Relaxed structures from a DFT study of the aqueous cleavage of the Sn-O bond of Sn(CH3)(OH)2-OSn(OH)2CH3 (a cluster model of a tin-oxo resist) by NH3; 3 further explicit waters

They can include metastable forms and fragments. Learned potentials proposed many of the starting structures.

An intermediate (2 C, 19 H, 1 N, 8 O and 2 Sn atoms, singlet), relaxed in B3LYP-D4 in a continuum of water:
32
pbc="F F F"
C 0.882 -1.289 -4.034
Sn -0.324 -0.296 -2.584
O -2.836 0.566 2.176
O -1.785 0.463 -3.848
O 0.971 -0.957 -0.917
Sn 0.857 -0.484 1.196
C 2.638 -1.505 1.762
O 0.785 1.486 0.767
O -1.001 -1.255 1.2
N 0.385 0.159 3.353
O 0.16 1.553 -1.874
O -1.695 -1.257 -1.426
O -1.188 2.847 1.988
H 0.546 -0.992 -5.036
H 0.766 -2.373 -3.896
H 1.93 -1 -3.875
H -2.202 -0.11 1.834
H 0.33 -0.647 3.983
H 3.176 -1.818 0.858
H 2.35 -2.379 2.363
H 3.249 -0.817 2.361
H -2.473 0.941 -3.361
H -0.443 2.382 1.514
H -0.513 0.65 3.409
H -1.501 3.522 1.368
H -0.4 2.237 -2.272
H 1.896 -1.032 -1.199
H -2.334 1.408 2.112
H 0.587 1.59 -0.2
H -1.315 -1.332 0.262
H -2.599 -1.045 -1.709
H 1.102 0.787 3.728

The products' complex (2 C, 19 H, 1 N, 8 O and 2 Sn atoms, singlet), relaxed in B3LYP-D4 in a continuum of water:
32
pbc="F F F"
C 2.583 -3.212 1.726
Sn 1.8 -1.307 1.187
O 0.334 -2.424 -0.248
O 2.271 -0.365 -0.557
O 0.133 -0.503 1.976
Sn -1.483 0.841 -1.226
C -2.745 1.536 -2.798
O -0.75 -0.958 -2.048
O 0.367 1.608 -0.965
N -2.126 2.519 0.224
O -2.111 -0.316 0.329
O 0.618 2.218 1.743
O 3.012 -0.102 2.34
H 1.787 -3.788 2.216
H 3.427 -3.058 2.412
H 2.914 -3.725 0.813
H -0.069 -1.848 -0.997
H 1.037 0.882 -0.919
H -3.788 1.345 -2.508
H -2.581 2.615 -2.924
H -2.5 0.995 -3.721
H -0.183 -0.804 -2.82
H 0.625 2.155 0.76
H -1.519 2.523 1.051
H -3.093 2.406 0.539
H -2.052 3.444 -0.21
H -2.206 -1.237 0.039
H -0.659 -0.528 1.385
H 0.43 1.282 1.992
H 3.07 0.169 -0.42
H 0.759 -3.178 -0.688
H 2.698 0.816 2.314

The reactants' complex (2 C, 19 H, 1 N, 8 O and 2 Sn atoms, singlet), relaxed in B3LYP-D4 in a continuum of water:
32
pbc="F F F"
C 0.452 3.348 1.95
Sn 0.026 1.899 0.441
O 1.767 1.921 -0.723
O -0.943 2.448 -1.286
O 0.714 -0.035 0.865
Sn -0.161 -2.132 0.619
C -0.101 -2.387 2.733
O -1.699 -1.239 -0.335
O -0.793 -4.022 0.062
N -0.88 0.006 -2.691
O 1.506 -2.269 -0.546
O 1.92 -0.258 -2.352
O -1.842 1.127 0.997
H 0.678 4.305 1.461
H -0.421 3.45 2.609
H 1.325 3.002 2.521
H 1.824 2.74 -1.238
H -1.886 2.584 -1.101
H -0.728 -1.608 3.188
H -0.481 -3.386 2.983
H 0.94 -2.273 3.065
H -1.872 -0.371 0.12
H -1.006 -4.068 -0.883
H -1.256 -0.598 -1.92
H -0.997 0.996 -2.375
H -1.363 -0.165 -3.576
H 0.146 -0.171 -2.776
H 1.581 -3.167 -0.906
H 1.817 -1.008 -1.714
H 1.91 0.553 -1.778
H 1.66 -0.086 0.651
H -1.84 0.866 1.931
